With RPBE//rev-vdW-DF2, we obtain for the surface reaction NH3_ads → NH2_ads + H_ads on Mo(110) with 1.7 × 10¹⁴ cm⁻² of preadsorbed C6H6 (1.75 nm² cell) (remark: any barrier to entering the layer is left out) an E_TS − E(gas-phase reactant) of 0.44 eV.